{"formula": "reaction Ir(CH2CHCHCH2)(Cp)* → Ir(Cp)* + CH2CHCHCH2* on Ir(111) precovered with 5.6 NH per nm²", "case": "periodic surface cell of 1.61 square nanometres", "xc": "harmonic transition-state theory on optB88-vdW//rev-vdW-DF2", "remark": "the same calculation in rev-vdW-DF2 missed its lab check on clean surfaces' barriers; the layer has a lower arrangement that the search missed; counts from the reactant's rearranged layer; the top may be too high, as its layer is in a higher form than the reactant's; the search may have missed a lower arrangement of the layer; DFT didn't follow the whole path; may be too fast, as any rise to the separated fragments isn't counted", "common logarithm of the reaction probability per surface collision from the gas phase at 300 °C, layer blocking not included": -14.8}
{"formula": "reaction RuCp2* → Ru(cyclo[CCHCHCHCH])(Cp)* + H* on Ru(10-15) precovered with 1.8 (Cp) per nm²", "case": "periodic surface cell of 1.69 square nanometres", "xc": "harmonic transition-state theory on rev-vdW-DF2", "remark": "this method missed its lab check on clean surfaces' barriers; may be too fast, as any rise to the separated fragments isn't counted", "common logarithm of the reaction probability per surface collision from the gas phase at 300 °C, layer blocking not included": 0.0}
{"formula": "reaction HCOOH* → HCO* + OH* on Mo(110) precovered with 2.3 acac per nm²", "case": "1.75 nm² cell, acac: acetylacetonate", "xc": "harmonic transition-state theory on RPBE//rev-vdW-DF2", "remark": "the layer has a lower arrangement that the search missed; any barrier to entering the layer is left out", "common logarithm of the reaction probability per surface collision from the gas phase at 300 °C, layer blocking not included": -12.0}
{"formula": "the reaction Cu(Me-amd)* → Cu* + Me-amd* on Al-terminated θ-CuAl2(001) precovered with 6.2 C2H5 per nm²", "case": "1.46 nm² cell, Me-amd: N,N'-dimethylacetamidinate", "xc": "harmonic transition-state theory on rev-vdW-DF2", "remark": "this method missed its lab check on clean surfaces' barriers; the layer has a lower arrangement that the search missed; the barrier may be far too high, as the path may not begin at the reactant's lowest pose; the saddle has no imaginary mode on a rigid slab; the surface itself rearranges; may be too fast, as any rise to the separated fragments isn't counted", "common logarithm of the reaction probability per surface collision from the gas phase at 300 °C, layer blocking not included": 0.0}
{"formula": "surface reaction RhCl(PF3)2_ads → Rh(PF3)2_ads + Cl_ads on Rh(111) with 15.9 × 10¹⁴ cm⁻² of preadsorbed Zn", "case": "periodic surface cell of 1.57 square nanometres", "xc": "harmonic transition-state theory on RPBE//rev-vdW-DF2", "remark": "may be too fast, as any rise to the separated fragments isn't counted", "log10 of the reactive uptake coefficient per gas-surface collision at T = 300 °C": 0.0}
{"formula": "elementary step AlH(CH3)2* → Al(CH3)2* + H* on the Al/Ni-terminated NiAl(110) surface precovered by 2.4 acac nm⁻²", "case": "1.64 nm² cell, acac: acetylacetonate", "xc": "harmonic transition-state theory on optB88-vdW//rev-vdW-DF2", "remark": "the same calculation in rev-vdW-DF2 missed its lab check on clean surfaces' barriers", "common logarithm of the reaction probability per surface collision from the gas phase at 300 °C, layer blocking not included": 0.0}
{"formula": "decomposition of adsorbed Si2Cl6 to adsorbed SiCl2SiCl3 and adsorbed Cl on silicon-terminated C54 TiSi2(111) with 13.2 preadsorbed fluorine atoms per square nanometer", "case": "periodic surface cell of 1.36 square nanometres", "xc": "harmonic transition-state theory on optB88-vdW//rev-vdW-DF2", "remark": "the same calculation in rev-vdW-DF2 missed its lab check on clean surfaces' barriers; the layer has a lower arrangement that the search missed; the surface itself rearranges; counts from the reactant's rearranged layer; the top may be too high, as its layer is in a higher form than the reactant's; the search may have missed a lower arrangement of the layer; may include a further rebuilding of the surface; the layer is metastable; the barrier may be too low, as DFT didn't follow the whole path; may be too fast, as any rise to the separated fragments isn't counted", "common logarithm of the reaction probability per surface collision from the gas phase at 300 °C, layer blocking not included": -9.4}
{"formula": "reaction Si3H8* → SiH3SiH2* + SiH3* on Ru/Si-terminated CsCl-type RuSi(110) precovered with 7.2 Cl per nm²", "case": "periodic surface cell of 0.97 square nanometres", "xc": "harmonic transition-state theory on RPBE//rev-vdW-DF2", "remark": "the surface itself rearranges; the layer rearranges into a higher form than its reference, and a lower one may exist; any barrier to entering the layer is left out; only an estimate, as no saddle converged", "common logarithm of the reaction probability per surface collision from the gas phase at 300 °C, layer blocking not included": -11.5}